DFT results

| Formula | Space group | Method | Remark | Energy of mixing from ZnTe and PbTe in the F-43m structure [meV/atom] |
|---|---|---|---|---|
| ZnPbTe2 | P-4m2 | r²SCAN | doubtful: the cell and its end members may not have kept one structure | 71.49 |